Simulation summary

At the HISS level, the hafnium silicide Hf₂Si (space group I4/mcm, No. 140) shows a density of states N(E) averaged over approximately EF ± 0.2 eV of 0.244 states/eV per atom.